Calculated properties

crystal, symmetry, case, method, remark, result
monoclinic hafnium oxide, "P2_1/c, monoclinic", "Mg substitutional on Hf (MgHf), ground-state structure at each charge state q", DD-r²SCAN, not checked against measurements, lowest principal value of the elastic dipole (positive if it expands the crystal) (charge 0) -6.0 eV; middle principal value of the elastic dipole (positive if it expands the crystal) (charge 0) -0.8 eV; highest principal value of the elastic dipole (positive if it expands the crystal) (charge 0) 5.8 eV
diamond cubic Si, Fd-3m, "Al on Si's site next to Al on Si's site, in its lowest form at each charge", r²SCAN, -, lowest principal value of the elastic dipole (positive if it expands the crystal) (charge 0) -1.9 eV; middle principal value of the elastic dipole (positive if it expands the crystal) (charge 0) 11.6 eV; highest principal value of the elastic dipole (positive if it expands the crystal) (charge 0) 11.6 eV
wurtzite gallium nitride, "P6_3mc, hexagonal", "Pt substitutional on Ga (PtGa), ground-state structure at each charge state q", HSE06, not checked against measurements, lowest principal value of the elastic dipole (positive if it expands the crystal) (charge 0) 7.0 eV; middle principal value of the elastic dipole (positive if it expands the crystal) (charge 0) 7.0 eV; highest principal value of the elastic dipole (positive if it expands the crystal) (charge 0) 8.2 eV
alpha-germanium, -, "Au interstitial (Au_i), at the lowest point of the migration energy curve", HSE06, the same calculation in r2SCAN missed its lab check, "lowest principal value of the elastic dipole (positive if it expands the crystal) (charge +1, Fermi level at the valence band top) 8.4 eV; middle principal value of the elastic dipole (positive if it expands the crystal) (charge +1, Fermi level at the valence band top) 11.4 eV; highest principal value of the elastic dipole (positive if it expands the crystal) (charge +1, Fermi level at the valence band top) 11.4 eV"